DFT results

r2SCAN+rVV10 predicts that SrCaLa2Te4 (space group P2/m) has a La 5d PDOS per atom integrated over occupied states of 2.2, a La 4f PDOS per atom integrated over occupied states of 0.2, an occupied La 4f band centre relative to EF of -2.43 eV, a Te 5s PDOS per atom integrated over occupied states of 1.7, an occupied Te 5s band centre relative to EF of -12.18 eV and a Te 5p PDOS per atom integrated over occupied states of 4.8.
r²SCAN gives Au4AlGe (space group C2/c) a Ge 4p PDOS per atom integrated over occupied states of 2.7 and an occupied Ge 4p band centre relative to EF of -3.96 eV.
r²SCAN gives Fe2IrPt9 (space group P4/mmm) a Fe 3d PDOS per atom integrated over occupied states of 6.4, an occupied Fe 3d band centre relative to EF of -4.15 eV, an Ir 5d PDOS per atom integrated over occupied states of 7.9, an occupied Ir 5d band centre relative to EF of -3.09 eV, a Pt 5d PDOS per atom integrated over occupied states of 9.0 and an occupied Pt 5d band centre relative to EF of -3.74 eV.
r²SCAN gives Sc2NiIr3 (space group R-3m) a Sc 3d PDOS per atom integrated over occupied states of 1.8, an occupied Sc 3d band centre relative to EF of -2.66 eV, a Ni 3d PDOS per atom integrated over occupied states of 8.8, an occupied Ni 3d band centre relative to EF of -2.23 eV, an Ir 5d PDOS per atom integrated over occupied states of 8.0 and an occupied Ir 5d band centre relative to EF of -3.35 eV.
r2SCAN+rVV10 gives P2Te4O13 (space group P2_1/c) an O 2p PDOS per atom integrated over occupied states of 5.0 and a mean energy of the filled oxygen 2p states measured from the valence band edge of -3.34 eV.
r²SCAN predicts that Ti5Ga2C3 (space group R-3m) has a C 2p PDOS per atom integrated over occupied states of 3.4 and an occupied C 2p band centre relative to EF of -3.36 eV.
r²SCAN predicts that CuAuAl2 (space group Pmm2) has a Cu 3d PDOS per atom integrated over occupied states of 9.7, an occupied Cu 3d band centre relative to EF of -3.91 eV, an Au 5d PDOS per atom integrated over occupied states of 9.6, an occupied Au 5d band centre relative to EF of -6.22 eV, an Al 3p PDOS per atom integrated over occupied states of 2.4 and an occupied Al 3p band centre relative to EF of -4.71 eV.
r2SCAN+U predicts that Li4MnNbW2O12 (space group P1) has a Mn 3d PDOS per atom integrated over occupied states of 4.9, a mean energy of the filled manganese 3d states measured from the valence band edge of -3.61 eV, a Nb 4d PDOS per atom integrated over occupied states of 2.5, a mean energy of the filled niobium 4d states measured from the valence band edge of -4.83 eV, a W 5d PDOS per atom integrated over occupied states of 3.0 and a mean energy of the filled tungsten 5d states measured from the valence band edge of -5.15 eV.
r²SCAN predicts that TaPdAl2 (space group P4/mmm) has a Ta 5d PDOS per atom integrated over occupied states of 4.2, an occupied Ta 5d band centre relative to EF of -2.42 eV, a Pd 4d PDOS per atom integrated over occupied states of 9.4, an occupied Pd 4d band centre relative to EF of -4.18 eV, an Al 3p PDOS per atom integrated over occupied states of 2.2 and an occupied Al 3p band centre relative to EF of -4.06 eV.
r²SCAN predicts that AgAu2In2 (space group Pmmn) has an Ag 4d PDOS per atom integrated over occupied states of 9.8, an occupied Ag 4d band centre relative to EF of -4.59 eV, an Au 5d PDOS per atom integrated over occupied states of 9.6, an occupied Au 5d band centre relative to EF of -4.94 eV, an In 5s PDOS per atom integrated over occupied states of 1.3 and an occupied In 5s band centre relative to EF of -5.67 eV.
r²SCAN gives Li2HfSe2S (space group Immm) a Hf 5d PDOS per atom integrated over occupied states of 2.6, a Se 4p PDOS per atom integrated over occupied states of 4.8, a mean energy of the filled selenium 4p states measured from the valence band edge of -2.25 eV, a S 3p PDOS per atom integrated over occupied states of 5.0 and a mean energy of the filled sulfur 3p states measured from the valence band edge of -2.73 eV.
r2SCAN+rVV10 gives La6RuI10 (space group P-1) a La 5d PDOS per atom integrated over occupied states of 2.0, a mean energy of the filled lanthanum 5d states measured from the valence band edge of -2.86 eV, a La 4f PDOS per atom integrated over occupied states of 0.2, a mean energy of the filled lanthanum 4f states measured from the valence band edge of -2.55 eV, a Ru 4d PDOS per atom integrated over occupied states of 7.1 and a mean energy of the filled ruthenium 4d states measured from the valence band edge of -2.18 eV.
r2SCAN+rVV10 predicts that C5H7ClNO4PZn (space group P2_1/c) has a C 2p PDOS per atom integrated over occupied states of 2.8, a mean energy of the filled carbon 2p states measured from the valence band edge of -4.62 eV, a P 3p PDOS per atom integrated over occupied states of 1.1, a mean energy of the filled phosphorus 3p states measured from the valence band edge of -5.09 eV, an O 2p PDOS per atom integrated over occupied states of 5.1 and a mean energy of the filled oxygen 2p states measured from the valence band edge of -2.87 eV.
r2SCAN+rVV10 predicts that FeIn2Te4 (space group I-4) has a Fe 3d PDOS per atom integrated over occupied states of 6.5, a mean energy of the filled iron 3d states measured from the valence band edge of -3.08 eV, an In 5s PDOS per atom integrated over occupied states of 1.1, a mean energy of the filled indium 5s states measured from the valence band edge of -6.22 eV, an In 5p PDOS per atom integrated over occupied states of 1.7 and a Te 5s PDOS per atom integrated over occupied states of 1.7.
r²SCAN predicts that LuFe4Ge2 (space group Pnnm) has a Lu 5d PDOS per atom integrated over occupied states of 2.4, an occupied Lu 5d band centre relative to EF of -2.83 eV, a Lu 4f PDOS per atom integrated over occupied states of 14, an occupied Lu 4f band centre relative to EF of -4.74 eV, a Fe 3d PDOS per atom integrated over occupied states of 6.8 and an occupied Fe 3d band centre relative to EF of -2.45 eV.
r2SCAN+rVV10 predicts that C14H13BrO3 (space group P-1) has a Br 4p PDOS per atom integrated over occupied states of 4.9 and a mean energy of the filled bromine 4p states measured from the valence band edge of -2.02 eV.
r²SCAN gives VAuGa (space group C2/m) a V 3d PDOS per atom integrated over occupied states of 4.0, an occupied V 3d band centre relative to EF of -1.67 eV, an Au 5d PDOS per atom integrated over occupied states of 9.5, an occupied Au 5d band centre relative to EF of -5.50 eV, a Ga 4s PDOS per atom integrated over occupied states of 1.3 and an occupied Ga 4s band centre relative to EF of -7.04 eV.
r²SCAN predicts that Sr2Pt4Al3 (space group Cmce) has a Pt 5d PDOS per atom integrated over occupied states of 9.2, an occupied Pt 5d band centre relative to EF of -3.51 eV, an Al 3p PDOS per atom integrated over occupied states of 2.3 and an occupied Al 3p band centre relative to EF of -3.49 eV.
r2SCAN+rVV10 gives C14H18Cl2CrN2 (space group P-1) a N 2p PDOS per atom integrated over occupied states of 3.6, a mean energy of the filled nitrogen 2p states measured from the valence band edge of -5.62 eV, a H 1s PDOS per atom integrated over occupied states of 0.7, a mean energy of the filled hydrogen 1s states measured from the valence band edge of -6.11 eV, a Cr 3d PDOS per atom integrated over occupied states of 4.5 and a mean energy of the filled chromium 3d states measured from the valence band edge of -0.88 eV.
r²SCAN gives ScCo6Ge4Si2 (space group P6/mmm) a Ge 4p PDOS per atom integrated over occupied states of 3.0, an occupied Ge 4p band centre relative to EF of -4.26 eV, a Si 3p PDOS per atom integrated over occupied states of 2.7 and an occupied Si 3p band centre relative to EF of -4.59 eV.
r²SCAN predicts that MnPd3Ga (space group C2/c) has a Mn 3d PDOS per atom integrated over occupied states of 5.4, an occupied Mn 3d band centre relative to EF of -3.31 eV, a Pd 4d PDOS per atom integrated over occupied states of 9.4, an occupied Pd 4d band centre relative to EF of -3.18 eV, a Ga 4s PDOS per atom integrated over occupied states of 1.2 and an occupied Ga 4s band centre relative to EF of -7.13 eV.
r²SCAN gives La4Co3Ni (space group Pmm2) a La 5d PDOS per atom integrated over occupied states of 2.3, an occupied La 5d band centre relative to EF of -1.71 eV, a La 4f PDOS per atom integrated over occupied states of 0.2, an occupied La 4f band centre relative to EF of -1.40 eV, a Co 3d PDOS per atom integrated over occupied states of 7.8 and an occupied Co 3d band centre relative to EF of -2.04 eV.
r²SCAN gives Ti2CrSi6 (space group C222) a Ti 3d PDOS per atom integrated over occupied states of 3.2, an occupied Ti 3d band centre relative to EF of -2.06 eV, a Cr 3d PDOS per atom integrated over occupied states of 5.5, an occupied Cr 3d band centre relative to EF of -2.04 eV, a Si 3p PDOS per atom integrated over occupied states of 2.8 and an occupied Si 3p band centre relative to EF of -4.42 eV.
r²SCAN gives Ag12GaAl6 (space group R-3) an Al 3p PDOS per atom integrated over occupied states of 2.6 and an occupied Al 3p band centre relative to EF of -3.93 eV.
r²SCAN gives Y2IrPtIn4 (space group Amm2) an Y 4d PDOS per atom integrated over occupied states of 2.0, an occupied Y 4d band centre relative to EF of -2.49 eV, an Ir 5d PDOS per atom integrated over occupied states of 8.1, an occupied Ir 5d band centre relative to EF of -2.39 eV, a Pt 5d PDOS per atom integrated over occupied states of 9.0 and an occupied Pt 5d band centre relative to EF of -3.52 eV.
r²SCAN predicts that Pb2YSbO6 (space group C2/c) has a Sb 5s PDOS per atom integrated over occupied states of 0.7, a mean energy of the filled antimony 5s states measured from the valence band edge of -7.86 eV, a Sb 5p PDOS per atom integrated over occupied states of 1.1, a mean energy of the filled antimony 5p states measured from the valence band edge of -4.57 eV, an O 2p PDOS per atom integrated over occupied states of 5.0 and a mean energy of the filled oxygen 2p states measured from the valence band edge of -2.25 eV.
r²SCAN predicts that Ag2Bi2PdO6 (space group C2/m) has a Pd 4d PDOS per atom integrated over occupied states of 7.9, a mean energy of the filled palladium 4d states measured from the valence band edge of -4.21 eV, an O 2p PDOS per atom integrated over occupied states of 5.0 and a mean energy of the filled oxygen 2p states measured from the valence band edge of -3.53 eV.
r²SCAN predicts that La7Ru2Ag2 (space group Cmmm) has a La 5d PDOS per atom integrated over occupied states of 2.2, an occupied La 5d band centre relative to EF of -1.54 eV, a La 4f PDOS per atom integrated over occupied states of 0.2, an occupied La 4f band centre relative to EF of -1.65 eV, a Ru 4d PDOS per atom integrated over occupied states of 7.3 and an occupied Ru 4d band centre relative to EF of -2.21 eV.
r²SCAN predicts that YAuSnS3 (space group Pnma) has an Y 4d PDOS per atom integrated over occupied states of 1.7, an Au 5d PDOS per atom integrated over occupied states of 9.5, a mean energy of the filled gold 5d states measured from the valence band edge of -4.12 eV, a Sn 5s PDOS per atom integrated over occupied states of 1.8, a mean energy of the filled tin 5s states measured from the valence band edge of -5.88 eV and a Sn 5p PDOS per atom integrated over occupied states of 1.7.
r²SCAN predicts that Co3Si4 (space group C2/m) has a Co 3d PDOS per atom integrated over occupied states of 8.0, an occupied Co 3d band centre relative to EF of -2.21 eV, a Si 3p PDOS per atom integrated over occupied states of 2.7 and an occupied Si 3p band centre relative to EF of -4.25 eV.
r²SCAN gives MgZnGeO4 (space group P4_122) a Zn 3d PDOS per atom integrated over occupied states of 9.9, a mean energy of the filled zinc 3d states measured from the valence band edge of -4.20 eV, a Ge 4s PDOS per atom integrated over occupied states of 0.5, a mean energy of the filled germanium 4s states measured from the valence band edge of -7.56 eV, a Ge 4p PDOS per atom integrated over occupied states of 1.0 and a mean energy of the filled germanium 4p states measured from the valence band edge of -4.42 eV.
r²SCAN gives Ag14AuAs (space group Amm2) an As 4p PDOS per atom integrated over occupied states of 3.9 and an occupied As 4p band centre relative to EF of -3.61 eV.